## Sm3TbFe4O12 (P-42m)
PBE+U results
formation energy: -2.78 eV per atom

## YNa₂Te₂F (Cmmm)
r2SCAN results
remark: doubtful: it includes the strain energy of another functional's geometry
formation energy: -1.90 eV per atom

## fluorite-type Ga₂Pt (Fm3̄m)
LDA results
remark: doubtful: it includes the strain energy of another functional's geometry
formation energy: -0.55 eV per atom

## NiTeO₃F (P2₁/c)
PBE+U results
formation energy: -1.56 eV per atom

## NbTaTl₂O₆ (P4/mmm)
PBEsol results
formation energy: -2.19 eV per atom

## Pt4SiGe3 (R3)
PET-OMat-S (machine-learned potential) results
formation energy: -0.38 eV per atom

## Fe₂BiScO₆ (R3), ferromagnetic order
PBEsol results
remark: doubtful: it includes the strain energy of another functional's geometry
formation energy: -1.76 eV per atom

## TiS (F4̄3m)
r2SCAN results
remark: doubtful: it includes the strain energy of another functional's geometry
formation energy: -1.14 eV per atom
lab value: TiS (P63/mmc): formation enthalpy = -65 kcal/mol (298 K)

## ReTiS₂Se₂, atomically thin sheet
PBEsol results
formation energy: -0.82 eV per atom

## HfGeSi (F222)
PBEsol results
formation energy: -0.56 eV per atom

## CeO2 (I41/amd)
LDA results
formation energy: -3.58 eV per atom
lab value: CeO2 (fluorite, Fm-3m): formation enthalpy = -260.2 kcal/mol (298 K)

## GeHf₃O₈ (P3)
MACE-MPA-0 (machine-learned potential) results
formation energy: -3.02 eV per atom

## TiZrBa₂O₆ (Pmm2), relaxed from Pm
PBE results
remark: doubtful: it includes the strain energy of another functional's geometry
formation energy: -3.17 eV per atom

## SnMn₃P (R3̄m)
r2SCAN results
remark: doubtful: it includes the strain energy of another functional's geometry
formation energy: -0.10 eV per atom

## A15 IrTi₃
r2SCAN results
formation energy: -0.63 eV per atom

## MoSi2-type CuHf₂ (I4/mmm)
SevenNet-l3i5 (machine-learned potential) results
formation energy: -0.17 eV per atom